Simulation summary

DFT-LDA run on ordered W0.5Mo0.5O3, free-standing 2D crystal, isotropic in-plane strain of -1% (remark: doubtful) finished: ionization energy = 8.98 eV
r²SCAN+rVV10 run on BiSbTe3, free-standing 2D crystal finished: ionization energy = 5.28 eV
GGA-PBEsol run on Cl2Mg, free-standing 2D crystal, isotropic in-plane strain of +0.5% finished: ionization energy = 8.23 eV
r2SCAN meta-GGA run on HfSSe, free-standing 2D crystal (remark: doubtful) finished: ionization energy = 6.85 eV
DFT-LDA run on ScSb3Se4Te2, sheet, +3% uniaxial strain in its plane, at right angles to a shortest lattice vector, other dimensions held (remark: doubtful) finished: ionization energy = 5.90 eV
DFT-LDA run on FIPb, free-standing 2D crystal finished: ionization energy = 6.66 eV
HSE06@PBE run on Sb4SSeTe4, sheet, +1% uniaxial strain along a shortest lattice vector (remark: doubtful) finished: ionization energy = 5.14 eV
DFT-LDA run on ordered GaTe0.5Se0.5, free-standing 2D crystal (remark: doubtful) finished: ionization energy = 5.57 eV
GGA-PBEsol run on SbScSe3, free-standing 2D crystal, isotropic in-plane strain of +0.8% (remark: doubtful) finished: ionization energy = 6.22 eV
MS2 run on Ga4S2SeTe, free-standing 2D crystal (remark: doubtful) finished: ionization energy = 5.66 eV
r2SCAN meta-GGA run on Sc2Sb2STe5, sheet (remark: doubtful) finished: ionization energy = 5.19 eV
HSE06 hybrid DFT run on ordered SnSe0.5Te0.5, free-standing 2D crystal, isotropic in-plane strain of +2.4% finished: ionization energy = 4.60 eV